Calculated properties

In5AlP6 (Pmm2, No. 25) | r2SCAN | unit-cell edge length a 4.121 Å | cell length b 12.38 Å | unit cell dimension c 5.822 Å